Computed values

GeSSe in Pmn21 by rev-vdW-DF2 (remark: without LO-TO splitting) → highest phonon wavenumber at q = 0 (without LO–TO splitting) 336 1/cm
Zr6AlC in R-3 by MACE-MPA-0 (machine-learned potential) (remark: without LO-TO splitting) → highest phonon wavenumber at q = 0 (without LO–TO splitting) 465 1/cm
Sr2ScBiO6 in I4/m by MACE-MPA-0 (machine-learned potential) (remark: without LO-TO splitting) → highest phonon wavenumber at q = 0 (without LO–TO splitting) 689 1/cm
GaS in Pnnm, +2% uniaxial strain along [100], other dimensions held by r²SCAN (remark: without LO-TO splitting) → highest phonon wavenumber at q = 0 (without LO–TO splitting) 395 1/cm; vs experiment: unstrained GaS (β, P63/mmc): highest zone-centre phonon = 359.9 cm⁻¹ (298 K, A1g mode, Raman)
In2SnO5 in Cmcm by PET-OMAD-S (machine-learned potential) (remark: without LO-TO splitting) → highest phonon wavenumber at q = 0 (without LO–TO splitting) 732 1/cm
Fe2SnGe in Fm-3m, on the lattice of Fe2AlGe by r²SCAN (remark: without LO-TO splitting) → highest phonon wavenumber at q = 0 (without LO–TO splitting) 303 1/cm
AlSCl in P3m1, ε_[1-100] = +1%, uniaxial by HSE06+D3 (remark: without LO-TO splitting) → highest phonon wavenumber at q = 0 (without LO–TO splitting) 588 1/cm
TiWS2Te2 in P-6m2 by rVV10 (remark: without LO-TO splitting) → highest phonon wavenumber at q = 0 (without LO–TO splitting) 345 1/cm